First-principles data

* Ni, (111) slab, about 12 Å thick, with Fe for the outermost Ni: DFT-PBE electronic density of states near the Fermi level (within about 0.2 eV) 1.459 states/eV per atom, degree of spin polarisation around EF -71.74 %, maximum local spin moment 2.590 μB
* LaSe, (001) film, about 9 Å thick, with Lu for the outermost La: DFT-r2SCAN electronic density of states near the Fermi level (within about 0.2 eV) 0.387 states/eV per atom
* (101̄0) hexagonal MoSiC₂ surface (space group P6₃mc), 8.0 Å film: DFT-PBEsol electronic density of states near the Fermi level (within about 0.2 eV) 0.400 states/eV per atom
* Y₂C electride: DFT (LDA) electronic density of states near the Fermi level (within about 0.2 eV) 0.946 states/eV per atom, mean carrier speed at the Fermi energy 2.180 10⁵ m/s
* LaBi3 (space group Pm-3m), (111) surface, 8.7 Å film: DFT-PBE electronic density of states near the Fermi level (within about 0.2 eV) 0.553 states/eV per atom
* (112̄0) hexagonal NbAl surface (space group P6̄m2), 8.8 Å film: DFT-PBE (remark: doubtful) electronic density of states near the Fermi level (within about 0.2 eV) 0.872 states/eV per atom
* (100) monoclinic WMoSi₄ surface (space group C2/m), 7.8 Å film: RPBE electronic density of states near the Fermi level (within about 0.2 eV) 0.510 states/eV per atom
* (112̄0) hexagonal ScAuGe surface (space group P6₃mc), 4.3 Å film: rev-vdW-DF2 electronic density of states near the Fermi level (within about 0.2 eV) 0.489 states/eV per atom
* rutile MoO₂ (space group P4₂/mnm): DFT-PBE electronic density of states near the Fermi level (within about 0.2 eV) 0.308 states/eV per atom, degree of spin polarisation around EF 66.80 %, maximum local spin moment 1.810 μB
* TiSi (space group Cmmm), (010) surface, 6.2 Å film: DFT-PBEsol electronic density of states near the Fermi level (within about 0.2 eV) 0.780 states/eV per atom
* orthorhombic ZrTa₂C₃ (space group Immm): DFT-PBE electronic density of states near the Fermi level (within about 0.2 eV) 0.294 states/eV per atom
* (100) tetragonal LaNi₂Si₂ surface (space group I4/mmm), 4.1 Å film: DFT-r2SCAN (remark: doubtful) electronic density of states near the Fermi level (within about 0.2 eV) 0.774 states/eV per atom